Simulation summary

Compound	Symmetry	Method	Remark	Largest atomic moment [μB]	Magnetisation [T]	Size of the spin polarisation at Fermi level [%]	Lead of parallel spins over the best other order [meV per magnetic atom]
FeMoP	Pnma	DFT-r2SCAN	the magnetic order is undecided	0.44	0.00	0.0	-4